First-principles data

PdAgCuS4 [Imma]; PBEsol+DMFT; largest lasting moment of a d shell in the paramagnet: 0.044 μB; largest instantaneous moment of a d shell: 0.993 μB; mass enhancement of the quasiparticles: 1.021
Mn2Ag2AsS6 [C2/c, monoclinic]; PBEsol+DMFT (remark: doubtful: the cells may differ in a second way, such as a distortion that only some of them made, so their differences needn't come from the stated change); largest lasting moment of a d shell in the paramagnet: 2.448 μB; largest instantaneous moment of a d shell: 2.826 μB
Nb2WAl [P4/mmm]; PBEsol+DMFT; largest lasting moment of a d shell in the paramagnet: 0.104 μB; largest instantaneous moment of a d shell: 1.733 μB; mass enhancement of the quasiparticles: 1.086
FeCN2 [Cmcm, orthorhombic]; PBEsol+DMFT; largest lasting moment of a d shell in the paramagnet: 3.685 μB; largest instantaneous moment of a d shell: 3.733 μB
TiMoPt4Ag2 [P-4m2]; PBEsol+DMFT; largest lasting moment of a d shell in the paramagnet: 2.367 μB; largest instantaneous moment of a d shell: 2.848 μB
TiCo4Ga3 [Pmmm, orthorhombic]; PBEsol+DMFT; largest lasting moment of a d shell in the paramagnet: 0.268 μB; largest instantaneous moment of a d shell: 1.588 μB; mass enhancement of the quasiparticles: 1.442
R-phase BiFeO3, shear strain of +1.8% between the [1-100] and [11-20] directions; PBEsol+DMFT; largest lasting moment of a d shell in the paramagnet: 4.686 μB; largest instantaneous moment of a d shell: 4.714 μB
Mn2Pd5Si [Pbam]; PBEsol+DMFT (remark: not the ground state); largest lasting moment of a d shell in the paramagnet: 4.108 μB; largest instantaneous moment of a d shell: 4.178 μB
Zr4Fe2IrRh [P4/mmm]; PBEsol+DMFT; largest lasting moment of a d shell in the paramagnet: 0.982 μB; largest instantaneous moment of a d shell: 1.913 μB; mass enhancement of the quasiparticles: 1.984
hcp Fe; PBEsol+DMFT; largest lasting moment of a d shell in the paramagnet: 0.325 μB; largest instantaneous moment of a d shell: 1.855 μB; mass enhancement of the quasiparticles: 1.548
Nb2GaCl6 [C2/m, monoclinic]; PBEsol+DMFT; largest lasting moment of a d shell in the paramagnet: 0.020 μB; largest instantaneous moment of a d shell: 1.597 μB; mass enhancement of the quasiparticles: 1.116
γ′-AlCo3, ε_biax = +3% in the (001) plane, all other strains zero; PBEsol+DMFT; largest lasting moment of a d shell in the paramagnet: 0.801 μB; largest instantaneous moment of a d shell: 1.580 μB; mass enhancement of the quasiparticles: 2.360
Ru; PBEsol+DMFT; largest lasting moment of a d shell in the paramagnet: 0.064 μB; largest instantaneous moment of a d shell: 1.585 μB; mass enhancement of the quasiparticles: 1.186
Nb2Co2GaP [I-42d]; PBEsol+DMFT; largest lasting moment of a d shell in the paramagnet: 0.046 μB; largest instantaneous moment of a d shell: 1.710 μB
TiAu2 [I4/mmm, tetragonal], (110) biaxial strain, ε = -1.5%; PBEsol+DMFT; largest lasting moment of a d shell in the paramagnet: 0.374 μB; largest instantaneous moment of a d shell: 1.676 μB; mass enhancement of the quasiparticles: 1.415
Nb5Ga2C3 [R-3m, rhombohedral]; PBEsol+DMFT; largest lasting moment of a d shell in the paramagnet: 0.058 μB; largest instantaneous moment of a d shell: 1.695 μB; mass enhancement of the quasiparticles: 1.071